Computed values

| Compound | Space group | Case | Theory | Remark | Result |
|---|---|---|---|---|---|
| amorphous InGaZnO4 of low density (5.53 g/cm³) | - | O atom (neighbours Ga at 1.82 Å (which has 4 O), Zn at 1.86 Å (4 O), Zn at 1.99 Å (3 O); 2.78 Å from the defect) at interstitial H (charge -1; as H on metal; nearest metals Zn at 1.7 Å, Zn at 1.7 Å, Ga at 3.3 Å, Zn at 3.5 Å and In at 3.7 Å) | LAK on r2SCAN geometries | such values missed their lab check; a learned potential made the glass; usually not the lowest form at this charge | ¹⁷O C_Q 4.24 MHz; electric-field-gradient (EFG) asymmetry η 0.07 |
| CF₃/(2×2)-O/Ir(111) with a quarter monolayer of fcc-site O | - | coverage 0.98 per nm², intact | vdW-DF2 | a bond of the surface opens | shortest C-O bond length between adsorbate and surface 1.29 angstrom |
| SiOₓ glass (x = 1.75, simulated as Si₄₀O₇₀) | - | reaction Si-O + H2O → Si-OH + H-O of one molecule with one Si-O bond, at one 1.63 Å bond picked for a low transition state, with the attacked Si bonded to 4 O, and the leaving O to 2 Si at an angle of 137° to the bond, before the molecule comes | r2SCAN+rVV10 | the glass is a bond-switching model | net Bader charge of the silicon atom under attack 3.27 e; partial charge (Bader) on the leaving O -1.62 e |
| reaction ReO₂Cl(g) + e⁻ → ReO₂(g) + Cl⁻(g) | - | - | r2SCAN-D4//ωB97X-D3(BJ) | not checked against measurements | thermochemical threshold at 0 K 1.23 eV |
| SiO₂(101) (α-cristobalite, 4.9 single silanols/nm²) | - | loss peak (mostly the O-H stretch of OH bonded to Si) in the infrared difference spectrum (after less before, reacting groups only, field normal to the surface, 20 cm-1 line width) of the step O-H* + SiH3(NiPr2) → O-SiH3* + HNiPr2, 1.6 nm² cell | r2SCAN+rVV10 | not checked against measurements; the product may have lower forms | magnitude of the negative IR difference peak per cell, as the intensity of one line of equal height 6.7 km/mol |
| O-site N in amorphous Ga-Zn mixed oxide ([Ga]:[Zn] = 2:1) | - | at an O site originally bonded to Ga at 1.84 Å, Ga at 1.86 Å, Ga at 1.87 Å, Fermi level at the conduction band minimum, against ½N2 and ½O2 | HSE06 | a learned potential made the glass; not checked against measurements, and a related check on crystals missed; one site in one model | formation energy of the defect in the +1 charge state 6.12 eV; formation energy of the defect in the -1 charge state 2.93 eV |
| 3C-SiC | - | Cl replacing C, 3C polytype, charge +2, spin 1/2, about Td symmetry, nucleus: Si with 4 C at 1.87 to 1.90 Å, 3.13 Å from the atom with the most spin, mean of 12 alike | r2SCAN on HSE06 geometries | the cell is far too small for this state; the isotropic part lacks core polarization | ²⁹Si isotropic hyperfine coupling constant -2.46 MHz; ²⁹Si anisotropic HFCC A_aniso (A∥ = A_iso + 2A_aniso) -0.78 MHz |
| NiAl | Pm-3m | free-standing 0.86 nm diameter [110] nanowire, 20 atoms per repeat, as Al10Ni10 | r2SCAN | - | Fermi-level DOS per atom 0.609 states/(eV atom) |
| GaN (wurtzite), Sc content 16.7% of cation sites | - | stress-free, one quasi-random Ga40Sc8N48 cell | HSE06 | - | a 3.242 angstrom; c 5.201 angstrom |
| H-capped silicon (100)-(2×1) surface, one H on each atom of the dimers | - | reaction Si-H* + MoOF4 → Si-F* + MoHOF3, 1.18 nm² cell | HSE06-D3(BJ)//r2SCAN+rVV10 | not checked against measurements | final-state energy with products adsorbed, relative to reactants at infinite separation -0.44 eV; energy of the separated products relative to the separated reactants 0.08 eV; reaction energy for desorption of the gaseous product 0.53 eV |
| zinc-blende SiGe | F-43m | Nb on Si's site, an ordered alloy, net spin 0 μB at charge +1 and 1 μB at charge 0 | r2SCAN | one vibration describes it poorly; one charge would lose its carrier to a band; such barriers missed their lab check, and real ones can be far lower | classical h⁺ capture barrier (CCD curve crossing, q_initial = 0) 0.30 eV |
| clean ruthenium (0001) surface | - | pentanenitrile adsorbed, 1.01 nm² cell | transition-state theory on optB88-vdW//r2SCAN+rVV10 | not checked against measurements | Ea(molecular desorption, 250 °C) in the Arrhenius rate law 2.03 eV; log10[k_des,mol (s⁻¹)] at 150 °C -5.5; log10[k_des,mol (s⁻¹)] at 250 °C -0.8; log10[k_des,mol (s⁻¹)] at 350 °C 2.3; log10[k_des,mol (s⁻¹)] at 450 °C 4.6 |